substitutional Si on Cu sites at the (101)[010] symmetric tilt grain boundary of θ-phase CuAl2, area per solute atom of 0.92 nm² / GGA-PBEsol (remark: not checked against measurements; a lower structure of the clean boundary exists) / Rice-Wang change in work of separation per solute atom, solute at its most stable site on either fracture surface (negative if embrittling): -0.58 eV
Cl at the Σ13 (510)[001] symmetric tilt grain boundary in fcc Cu, one solute atom per 0.98 nm² / r2SCAN meta-GGA (remark: only its sign was checked against measurements) / Rice-Wang change in work of separation per solute atom, solute at its most stable site on either fracture surface (negative if embrittling): -2.83 eV / W_sep(segregated) − W_sep(clean), solute at the lowest-energy site on either fracture surface: -0.46 J m⁻²
copper at the coincidence-lattice interface of ruthenium (0001) with the titanium-terminated (111) face of TiN, A = 1.01 nm² per solute, coincidence lattice of 16:13 surface meshes, azimuthal rotation 13.9°, TiN strained by 0.3% and 0.3% / RPBE (remark: the same calculation in r2SCAN missed its lab check; an idealized interface, with no sites tried inside the TiN; the conductor would break within itself first) / Rice-Wang strengthening energy per solute atom (positive = strengthening, negative = embrittling), solute remaining on the TiN surface: -0.41 eV
MnP-type NiSi with Mg substituted on Si sites at the (110) twin boundary, area per solute atom of 0.68 nm² / GGA-PBEsol (remark: not checked against measurements; the fracture surfaces are metastable) / effect of solute on work of separation, per solute atom, Rice-Wang (positive = cohesion-enhancing, negative = embrittling), without solute rearrangement to other surface sites: -0.49 eV